Simulation summary

* B2 AlIr: PET-OMAD-S (machine-learned potential) shear modulus (Hill average) 113.7 GPa, Young's modulus (Hill average) 292.3 GPa, elastic constant C11 349.7 GPa, elastic constant C12 165.8 GPa, elastic constant C44 131.0 GPa, highest zone-centre vibration of the computed cell 337.7 cm⁻¹
* ordered Y2Hf0.5Zr0.5N3 in C2/m, No. 12, under biaxial strain of -3.6% in the (001) plane: hybrid DFT (HSE06) (remark: without LO-TO splitting) top optical phonon 618 cm-1
* NiC2N2SeS in Cm, +3% uniaxial strain along [010]: r2SCAN+rVV10 longest distance from N to its first shell of neighbours 1.166 Å, mean transverse strain -0.731 %
* TiSi3C4 in R3m: DFT (PBEsol) volume 11.0 Å³/atom
* ordered Mg0.4Cd0.2Hg0.2Zn0.2S in Cm, No. 8: DFT (r2SCAN) (remark: doubtful) hole mass (harmonic mean over directions) 0.546 m_e
* AtH4N in Imm2, No. 44: N12 static permittivity 10.9
* ordered AlAs0.5Sb0.5 in P3m1, No. 156, under 1.5 GPa: DFT (r2SCAN) lattice constant a 4.147 Å, lattice constant c 6.855 Å, density 4.076 g/cm³, mean distance to the nearest neighbour 2.504 Å, shortest distance from Al to its first shell of neighbours 2.455 Å, longest distance from Al to its first shell of neighbours 2.653 Å
* CuP2PtSr2 in Amm2, No. 38: DFT (r2SCAN) lattice constant a 8.849 Å, lattice constant b 4.090 Å, lattice constant c 7.091 Å, density 6.416 g/cm³, mean distance to the nearest neighbour 2.644 Å, mean distance from Pt to its 3 nearest neighbours 2.362 Å
* Lu6As2PSb3 in C2/m, on the lattice of La6As2PSb3: MACE-MPA-0 (machine-learned potential) lowest optical phonon at the zone centre (negative if imaginary) 41.16 cm⁻¹
* Ni2CuIn in Pmmm: SCAN density of states within about 0.2 eV of the Fermi level 0.431 states/eV per atom, mean Fermi velocity 4.990 10⁵ m/s, energy relative to the I4/mmm structure 51.54 meV/atom
* Cu4GaMgZn2 in P4/mmm, No. 123: DFT (r2SCAN) density of states within about 0.2 eV of the Fermi level 0.209 states/eV per atom
* Cl6NaRbTe in P312, No. 149: DFT (r2SCAN) energy of formation -1.39 eV/atom
* Ba2NbO4 in I4/mmm, No. 139: optB86b-vdW energy of formation -2.99 eV/atom
* ordered Mg0.2Zn0.8O in I4/m, No. 87: hybrid DFT (HSE06) energy of formation -1.69 eV/atom
* Cs2SnBrCl3I2 in Fmm2, +3% biaxial strain in the (100) plane: hybrid DFT (HSE06) calculated smallest direct gap 1.878 eV
* AuCsHgTe2 in Cmme, No. 67: DFT (PBEsol) energy of formation -0.43 eV/atom
* IrLiS2 in P-3m1, No. 164: DFT (PBEsol) (remark: doubtful) static permittivity 16.2
* InY3Zn2 in P4/mmm, No. 123: SevenNet-0 (machine-learned potential) lowest optical phonon at the zone centre (negative if imaginary) 54.18 cm⁻¹
* KTlSr2Br6 in R3: hybrid DFT (HSE06) calculated smallest direct gap 5.152 eV
* Ge2Ir2MgY in P-3m1, No. 164: DFT (PBEsol) bulk modulus 127 GPa
* CoMgNi3Sc in R3m, No. 160: vdW-DF2 net moment 0.25 μB/atom
* InSe2Y in R-3m, No. 166: SOGGA (remark: without LO-TO splitting) top optical phonon 205 cm-1
* AuInSn2 in P4mm, No. 99: r2SCAN-L density of states within about 0.2 eV of the Fermi level 0.468 states/eV per atom
* BaO6Sr5 in C2/m, No. 12: DFT (PBEsol) lowest optical phonon at the zone centre (negative if imaginary) 90.06 cm⁻¹, mean electronic relative permittivity 3.956, long-wavelength refractive index (mean over directions) 1.989
* RuNi3Si8 in Pm-3m, +1.6% biaxial strain in the (001) plane: DFT (PBEsol) volume 13.6 Å³/atom
* HOScSe in P2_1/m, No. 11: DFT (PBEsol) static permittivity 17.4
* AlHNNa in P6_3mc, No. 186: CAM-B3LYP bulk modulus 92 GPa
* AsKSn in P3m1, No. 156: hybrid DFT (HSE06) (remark: without LO-TO splitting) top optical phonon 219 cm-1
* Ag4Te4Ti in I-42m, No. 121, under biaxial strain of -4.5% in the (110) plane: GAM calculated smallest direct gap 1.094 eV
* C54 Al2Ru, under biaxial strain of -2% in the (001) plane: hybrid DFT (HSE06) volume 13.2 Å³/atom
* AgCuScY in P4mm, No. 99: DFT (PBEsol) density of states within about 0.2 eV of the Fermi level 0.706 states/eV per atom, mean Fermi velocity 4.032 10⁵ m/s, shear modulus (Hill average) 37.83 GPa, Young's modulus (Hill average) 98.75 GPa, elastic constant C11 128.8 GPa, elastic constant C12 54.57 GPa
* AlInO3 in R3m, No. 160: DFT (r2SCAN) (remark: doubtful) hole mass (harmonic mean over directions) 1.508 m_e